With DD-PBE0 on HSE06 geometries, we obtain for the (v_Mg + v_Mg) complex in MgO (Fm-3m, cubic) (charge -2, spin 1, about D2h symmetry, nucleus: Mg with 6 O at 2.04 to 2.16 Å, 2.11 Å from the atom with the most spin, mean of 4 alike) (remark: the isotropic part lacks core polarization) a ²⁵Mg Fermi contact term a_iso of 1.11 MHz and an anisotropic ²⁵Mg hyperfine coupling constant b (A∥ = a + 2b) of -0.16 MHz.